First-principles data

indium aluminum arsenide (InAl₃As₄) in P4̄3m, Cu_{In} defect, alloy with an ordered atomic arrangement
functional: r2SCAN
remark: the spin is unsure
unpaired electrons (charge -1): 1
unpaired electrons (charge -2): 0.0

LiNbO3-type lithium metatantalate, Au_{Ta} defect
functional: r2SCAN
remark: the spin is unsure
unpaired electrons (charge -4): 0.0
local moment on the Au atom (charge +3, in its PAW sphere): 0.13 μB
local moment on the Au atom (charge +2, in its PAW sphere): 0.15 μB
local moment on the Au atom (charge +1, in its PAW sphere): 0.11 μB
local moment on the Au atom (charge -1, in its PAW sphere): 0.40 μB
local moment on the Au atom (charge -3, in its PAW sphere): 0.53 μB